hexagonal Pt2BaO5 (space group P-6m2, #187); r2SCAN meta-GGA; calculated band gap 1.48 eV
monoclinic Ni2NbTi (space group Pm, #6), non-spin-polarized; r2SCAN meta-GGA; calculated band gap 0.00 eV
orthorhombic MnYAsTe (space group Pmmn, #59); HSE06 hybrid DFT; calculated band gap 0.66 eV
β-Ca2SiO4; DD-r2SCANH; calculated band gap 8.47 eV